Calculations on FeLa3C4 (C2/m, No. 12) with r²SCAN yield an atomic volume of 17.3 Å³/atom.